DFT results

formula, system, functional, remark, result
"Si(111), with one H on each top Si atom", "etch step Cl2(g) → Cl (on a further Si) + Cl (on a further Si), with the surface's Si-Si and Si-Si parted (the first reaction of Cl2 near the Si-Si back bond of (*Si)SiCl3; once the site has reacted with 2 HCl), 1.15 nm² cell", rev-vdW-DF2//r2SCAN+rVV10, not checked against measurements, adsorption energy before reaction (negative if bound) -0.25 eV; reaction energy (from the separated reactants to the product) -0.81 eV
α-cristobalite SiO2(101) slab with 4.9 single Si–OH groups per square nanometer of surface, "reaction O-TaCl4* + H → O-TaCl3* + HCl (ligand's removal by a hydrogen atom; following O-H* + TaCl5 → O-TaCl4* + HCl; the grafted Ta is bonded to one O and one OH of the surface), 1.63 nm² cell", r2SCAN+rVV10, not checked against measurements; no other adsorption site was searched, adsorption energy before reaction (negative if bound) -0.06 eV